First-principles data

Q: What does r2SCAN give for Nb5Cr (Cmmm) (-3.6% biaxial strain in the (010) plane) (remark: without LO-TO splitting)?
A: The ω_max(Γ) is 254 cm-1.

Task: estimate the r2SCAN result for SnHgS2 (P3m1) (+1% uniaxial strain along [11-20]) (remark: doubtful: it relaxed to a cell whose proportions differ from the given one's by over 8%; without LO-TO splitting).
Answer: ω_max(Γ) 347 cm-1